bare Pt(111), reaction Hf(NMe2)4 → Hf(NMe2)3* + NMe2* (Hf(NMe2)4 = tetrakis(dimethylamido)hafnium) at a full inhibitor layer of 3-hexyne (bound by hexyne → C6H9* + ½ H2; 3.0 per nm²), less one molecule per cell,, 1.67 nm² cell by r²SCAN+rVV10 (remark: an unconfirmed saddle) => atoms-in-molecules (AIM) charge of the reacting Pt atom at the transition state -0.27 e, atoms-in-molecules (AIM) charge of the reacting Hf atom at the transition state 2.36 e, atoms-in-molecules (AIM) charge of the reacting N atom at the transition state -1.00 e